DFT results

Cu–0.12% In with a grain size of 60 nm and Σ5(100) twist grain boundaries by PBE -> host-metal activation energy in the covered boundary 1.04 eV, energy of segregation -0.752 eV